With DFT-LDA, we obtain for InAuO (Cmme) (remark: doubtful: it includes the strain energy of another functional's geometry) an energy of formation of -0.36 eV per atom. Calculations on tetragonal ordered Mo₀.₅W₀.₅Se₃ (P4mm) with DFT (PBE) yield an energy of formation of 0.11 eV per atom. Calculations on trigonal ordered HfS₁.₄Se₀.₆ (P3m1) with BLYP (remark: doubtful: it includes the strain energy of another functional's geometry) yield an energy of formation of -1.51 eV per atom. Calculations on trigonal Mg₂Zn₂S₃Se (P3m1) with SevenNet-l3i5 (machine-learned potential) yield an energy of formation of -1.05 eV per atom. With PET-OMat-S (machine-learned potential), we obtain for VWN2 (P-6m2) an energy of formation of -0.79 eV per atom. Calculations on trigonal Ni₂Si₃ (P3̄m1) with DFT (PBE) yield an energy of formation of -0.23 eV per atom. With PET-MAD-S 1.6 (machine-learned potential), we obtain for monoclinic Nb₃AsP₂ (Cm) an energy of formation of -1.00 eV per atom. With vdW-DF-cx, we obtain for trigonal HgCd₂S₂Se (P3m1) an energy of formation of -0.53 eV per atom. Calculations on trigonal HfTiNbN₃ (P3m1) with DFT-LDA yield an energy of formation of -1.94 eV per atom. Calculations on orthorhombic Ba₃Mg₂Hf₃Bi₁₀ (Amm2) with DFT (PBE) yield an energy of formation of -0.24 eV per atom. With DFT (PBE), we obtain for monoclinic HfZrSi₂O₈ (P2) an energy of formation of -2.83 eV per atom. With PBE+U, we obtain for Sr3IrMnO7 (I4mm) an energy of formation of -2.41 eV per atom. Calculations on trigonal In₃B₃N₅As (P3m1) with PET-OMat-S (machine-learned potential) (remark: doubtful: it includes the strain energy of another functional's geometry) yield an energy of formation of 0.09 eV per atom. Calculations on hexagonal SnSeTe (P6₃mc) with r2SCAN+rVV10 yield an energy of formation of -0.07 eV per atom. With DFT (PBEsol), we obtain for tetragonal CdCoO₂ (P4̄m2) (remark: not the ground state) an energy of formation of -0.78 eV per atom. Calculations on CdMnTe2 (P-3m1) with WC (remark: doubtful: it includes the strain energy of another functional's geometry) yield an energy of formation of -0.07 eV per atom. Calculations on cubic YZrPt₄ (F4̄3m) with DFT (PBEsol) yield an energy of formation of -0.94 eV per atom. With PW91, we obtain for tetragonal scandium tantalate (P4̄m2) an energy of formation of -3.14 eV per atom. Calculations on hexagonal BaPtSb (P6̄m2) with DFT (PBEsol) yield an energy of formation of -0.93 eV per atom. Calculations on cubic Fe₃NiP (Pm3̄m) with DFT (PBEsol) yield an energy of formation of 0.51 eV per atom. Calculations on tetragonal Pb₃Ti₂SnO₉ (P4/mmm) with DFT-LDA (remark: doubtful: it includes the strain energy of another functional's geometry) yield an energy of formation of -2.29 eV per atom. With DFT (PBE), we obtain for cubic antiperovskite Ca₃SnO an energy of formation of -1.63 eV per atom. With r2SCAN meta-GGA, we obtain for Sn2HfGeSb4 (Cm) an energy of formation of 0.21 eV per atom. With PW91, we obtain for CsLiTaNbO6 (R3m) (remark: doubtful: it includes the strain energy of another functional's geometry) an energy of formation of -2.56 eV per atom. With PET-MAD-S 1.6 (machine-learned potential), we obtain for orthorhombic Y₂PF₃ (Cmmm) an energy of formation of -3.22 eV per atom. Calculations on rhombohedral LaYSc₂O₆ (R32) with SevenNet-0 (machine-learned potential) yield an energy of formation of -3.51 eV per atom. With r2SCAN meta-GGA, we obtain for rhombohedral gallium ferrite (R32) (remark: not the ground state; doubtful: it includes the strain energy of another functional's geometry) an energy of formation of -1.81 eV per atom. Calculations on Hf2VMoN4 (P4mm) with DFT (PBE) (remark: not the ground state) yield an energy of formation of -1.13 eV per atom. Calculations on orthorhombic LaPdGa₂ (Cmmm) with MACE-MPA-0 (machine-learned potential) yield an energy of formation of -0.77 eV per atom. Calculations on hexagonal ZrCr₆Si₆ (P6/mmm) with DFT (PBE) yield an energy of formation of -0.40 eV per atom. With r2SCAN meta-GGA, we obtain for LuVMo2 (P2/m) an energy of formation of 0.29 eV per atom. With DFT (PBEsol), we obtain for monoclinic Lu₄S₅O (Cm) (remark: doubtful: it includes the strain energy of another functional's geometry) an energy of formation of -2.32 eV per atom.